First-principles data

| crystal | case | method | remark | result |
|---|---|---|---|---|
| initially clean Ru(10-10) after adsorption of 8.7 F atoms per nm² | in-plane supercell area: 0.92 nm2 | r2SCAN+rVV10 | its electronic state is in doubt; r2SCAN+rVV10's magnetism here may be an artefact | mean net atomic charge (Bader) before modification, surface Ru that gains 2 added F neighbors -0.04 e; mean net atomic charge (Bader) after modification, surface Ru with 2 added F neighbors 0.49 e; mean Ru–Ru back-bond length before modification, for back bonds that stay intact, surface Ru bonded to 2 of the added F 2.627 Å; post-modification average Ru–Ru back-bond distance (unbroken bonds) at surface Ru sites with 2 added F 2.680 Å |
| rearranged, initially bare m-ZrO2(001) slab with O replaced at an areal density of 11.2 nm⁻² by 2 F per O | in-plane supercell area: 1.07 nm2 | r2SCAN+rVV10 | a rebuilt layer, which a real surface needn't reach | mean net atomic charge (Bader) before modification, surface Zr that gains 2 added F neighbors 2.68 e; mean net atomic charge (Bader) after modification, surface Zr with 2 added F neighbors 2.73 e; average initial length of the Zr–O back bonds left unbroken by the modification, for surface Zr atoms that bond to 2 added F 2.159 Å; mean d(Zr–O) of intact back bonds, post-modification, surface Zr with 2 added F 2.140 Å |
| HBr/hexagonal La2O3(0001) at 11.6 HBr nm⁻², from the clean surface | in-plane supercell area: 1.20 nm2 | r2SCAN+rVV10 | a rebuilt layer, which a real surface needn't reach | mean net atomic charge (Bader) before modification, surface La that gains 2 added Br neighbors 2.08 e; mean net atomic charge (Bader) after modification, surface La with 2 added Br neighbors 2.09 e; average initial length of the La–O back bonds left unbroken by the modification, for surface La atoms that bond to 2 added Br 2.447 Å; mean d(La–O) of intact back bonds, post-modification, surface La with 2 added Br 2.392 Å |
| initially clean GaN(10-10) after adsorption of 8.1 Cl atoms per nm² | in-plane supercell area: 0.99 nm2 | r2SCAN+rVV10 | a rebuilt layer, which a real surface needn't reach | mean Bader charge on the unmodified surface, lifted Ga bonded to 2 added Cl 1.55 e; mean net Bader charge after modification, lifted surface Ga atoms bonded to 2 added Cl atoms 1.68 e; mean d(Ga–N) of intact back bonds before modification (lifted surface Ga bearing 2 added Cl) 1.895 Å; average length of the intact Ga–N back bonds after surface modification (lifted surface Ga bonded to 2 added Cl) 2.085 Å |
| O-exchanged, initially bare NbN(100) (10.3 N nm⁻² replaced) | in-plane supercell area: 0.78 nm2 | r2SCAN+rVV10 | a rebuilt layer, which a real surface needn't reach | mean Bader charge on the unmodified surface, lifted Nb bonded to 4 added O 1.81 e; mean net Bader charge after modification, lifted surface Nb atoms bonded to 4 added O atoms 2.02 e |
| Ge(111):Cl (1 ML Cl on the top Ge atoms) after adsorption of 0.8 O per nm² | in-plane supercell area: 1.25 nm2 | r2SCAN+rVV10 | a rebuilt layer, which a real surface needn't reach | mean net atomic charge (Bader) before modification, surface Ge that gains 1 added O neighbors 0.26 e; mean net atomic charge (Bader) after modification, surface Ge with 1 added O neighbors 0.89 e; mean Ge–Ge back-bond length before modification, for back bonds that stay intact, surface Ge bonded to 1 of the added O 2.439 Å; post-modification average Ge–Ge back-bond distance (unbroken bonds) at surface Ge sites with 1 added O 2.421 Å |
| hydroxylated α-Al2O3(1-102), with 4.1 terminal OH and 4.1 bridging OH per nm², after adsorbing 1.6 HCl per nm² | 1.22 nm² cell | r2SCAN+rVV10 | the starting surface has a lower form | mean net atomic charge (Bader) before modification, surface Al that gains 1 added Cl neighbors 2.60 e; mean net atomic charge (Bader) after modification, surface Al with 1 added Cl neighbors 2.58 e; average initial length of the Al–O back bonds left unbroken by the modification, for surface Al atoms that bond to 1 added Cl 1.969 Å; mean d(Al–O) of intact back bonds, post-modification, surface Al with 1 added Cl 1.920 Å |
| initially clean Ag(111) after adsorption of 20.8 H atoms per nm² | in-plane supercell area: 0.86 nm2 | r2SCAN+rVV10 | a rebuilt layer, which a real surface needn't reach | mean net atomic charge (Bader) before modification, surface Ag that gains 3 added H neighbors 0.00 e; mean net atomic charge (Bader) after modification, surface Ag with 3 added H neighbors 0.21 e; mean Ag–Ag back-bond length before modification, for back bonds that stay intact, surface Ag bonded to 3 of the added H 2.881 Å; post-modification average Ag–Ag back-bond distance (unbroken bonds) at surface Ag sites with 3 added H 2.936 Å |